Calculated properties

PW91 gives a freestanding sheet of Mo2S6Ti (on the lattice of TiSn2S6) a work function Φ of 5.9 eV.

RPBE gives a freestanding sheet of ReS4W a work function Φ of 4.2 eV.

LDA gives a freestanding sheet of carbon (remark: doubtful) a work function Φ of 4.5 eV.

r2SCAN gives a sheet of WTe2 a work function Φ of 4.6 eV.

PBEsol predicts that a freestanding sheet of Hf3S2Se2Te2 (+1% biaxial strain in its plane) has a work function Φ of 4.9 eV.

LDA gives a freestanding sheet of MoTaTe4 a work function Φ of 5.2 eV.

PBEsol gives a sheet of ZrVSe2Te2 (remark: doubtful) a work function Φ of 4.9 eV.

r2SCAN gives a freestanding sheet of vanadium(IV) selenide a work function Φ of 5.1 eV.